Crystal & Symmetry & Case & Method & Remark & Net magnetic moment [μB per atom] \\
\hline
Mn$_{4}$Si$_{3}$Ge & R3, no. 146 & - & r2SCAN meta-GGA & - & 1.03 \\
FeMn$_{4}$Hf$_{5}$(101) surface & P4/mmm, no. 123 & 12.2 Å thick layer & r2SCAN meta-GGA & doubtful & 1.05 \\
SrAgCrTe3 & P21/m & - & TASK & - & 0.50 \\
CoScCs$_{2}$Br$_{6}$(10-10) surface & P-3m1, no. 164 & 6.6 Å thick layer & DFT (PBEsol) & - & 0.20 \\
Fe$_{3}$As(10-10) surface & P6$_{3}$/mmc, no. 194 & 13.0 Å thick layer & optB86b-vdW & - & 1.60 \\
ZnPt$_{4}$Fe(110) surface & P4/mmm, no. 123 & 7.7 Å thick layer & r2SCAN meta-GGA & - & 0.68 \\
RuCo2Cu2Al5 & Amm2 & - & DFT (PBEsol) & - & 0.03 \\
GaCoSc$_{2}$(110) surface & Fm-3m, no. 225 & 4.5 Å thick layer & r2SCAN meta-GGA & not the ground state & 0.00 \\
Co2ZnAl3 & P4/mmm & (101) surface, 5.5 Å film & TASK & - & 0.27 \\
Ga$_{3}$Co$_{7}$ & C2/m, no. 12 & - & HSE06 hybrid DFT & - & 1.18 \\
Mn$_{4}$WTi$_{5}$(110) surface & P4/mmm, no. 123 & 8.4 Å thick layer & r2SCAN meta-GGA & doubtful & 0.49 \\
RhEuSi$_{3}$(100) surface & I4mm, no. 107 & 4.2 Å thick layer & HSE06 hybrid DFT & - & 1.38 \\
Cu$_{2}$NiCo$_{4}$(11-20) surface & R-3m, no. 166 & 6.2 Å thick layer & mTASK & - & 1.21 \\
AgV$_{2}$O$_{6}$ & P-1, no. 2 & - & HSE06 hybrid DFT & - & 0.11 \\
SnNi$_{2}$Ce$_{2}$ & Immm, no. 71 & - & r2SCAN meta-GGA & - & 0.24 \\
Ni$_{5}$Pd$_{4}$(100) surface & I4/mmm, no. 139 & 7.8 Å thick layer & r2SCAN meta-GGA & - & 0.61 \\
TiTa$_{2}$O$_{6}$(001) surface & P4$_{2}$/mnm, no. 136 & 17.8 Å thick layer & DFT (PBEsol) & - & 0.09 \\
LiCrSe2 & P-3m1 & - & HSE06 hybrid DFT & - & 0.75 \\
Ni$_{5}$Fe$_{4}$ & I4/mmm, no. 139 & - & r2SCAN meta-GGA & - & 1.72 \\
CrMn$_{2}$GeN(100) surface & I4/mcm, no. 140 & 10.3 Å thick layer & r2SCAN meta-GGA & - & 1.95 \\
NiF$_{5}$ & C2/c, no. 15 & - & DFT-LDA & - & 0.19 \\
Cu$_{2}$Ni$_{7}$ & P-62m, no. 189 & - & BEEF-vdW & - & 0.39 \\
Co$_{2}$LaP$_{2}$(100) surface & P4/nmm, no. 129 & 4.0 Å thick layer & SOGGA & - & 0.15 \\
PdCo & - & (10-10) thin film, film thickness ~9 Å, {211}-oriented with respect to the parent cubic axes, Pt in place of the outermost Pd & DFT (PBEsol) & - & 1.03 \\